Computed values

| crystal | symmetry | system | theory | remark | initial-state chemical shift of the zinc 2p binding energy for one atom 1.9 Å from the centre of the defect, referenced to the perfect lattice [eV] | initial-state chemical shift of the zinc 2p binding energy for one atom 2.5 Å from the centre of the defect, referenced to the perfect lattice [eV] | initial-state Zn 2p core-level binding-energy shift relative to the perfect crystal, averaged over 2 atoms 2.6 Å from the defect center [eV] | initial-state chemical shift of the zinc 2p binding energy for one atom 3.3 Å from the centre of the defect, referenced to the perfect lattice [eV] | initial-state Zn 2p core-level binding-energy shift relative to the perfect crystal, averaged over 2 atoms 3.5 Å from the defect center [eV] | initial-state chemical shift of the zinc 2p binding energy for one atom 4.2 Å from the centre of the defect, referenced to the perfect lattice [eV] |
|---|---|---|---|---|---|---|---|---|---|---|
| wurtzite ZnO | P63mc | S on O's site next to interstitial H, charge +1 | r2SCAN meta-GGA | such values missed their lab check, which had only other elements | 1.90 | 0.67 | 0.89 | 0.94 | 0.57 | 0.62 |